Simulation summary

We ran HSE06 ΔSCF on r2SCAN+rVV10 geometries on a C atom (bonded to 2 H, C and Zn, and to Al of the surface; C-C 1.57 Å, C-Zn 1.96 Å, C-surface Al 2.20 Å) of intact adsorbed ZnEt2 on AlN(0001) with a 3:4 ratio of adsorbed F to top-layer Al (adsorbate coverage of 1.00 per nm²) (remark: its lab check passed, but had no case like this; the slab has an unscreened polarization field; the slab's own field lowers the top's lines by roughly 0.55 eV against the substrate's; at best metastable, as a reacted form is lower; a bond of the surface opens) and found that its binding energy Eb of the carbon 1s level with respect to the vacuum level of the surface without adsorbates (calibrated to one measured line) is 290.33 eV.